First-principles data

Formula	Symmetry	Case	Functional	Remark	Highest power factor normalised by the relaxation time at 300 K [×10¹⁰ W/(m K² s)]	Highest power factor normalised by the relaxation time at 600 K [×10¹⁰ W/(m K² s)]	Highest power factor normalised by the relaxation time at 900 K [×10¹⁰ W/(m K² s)]
CuP3O8	C2/m	holes	r2SCAN + SOC	The holes are so heavy that they may hop rather than move in bands, which the calculation assumes	4.8	3.2	2.4